Simulation summary

When the La_Ba defect in BaRh₂Zn₂ (I4/mmm, no. 139) (1 of 5 replaced) is calculated with r2SCAN meta-GGA, the lattice parameter a is 4.529 Å, the unit-cell edge length c is 9.740 Å, the average of the 18 shortest interatomic distances from the doping site is 3.392 Å and the relative change in volume per atom is -2.362 %.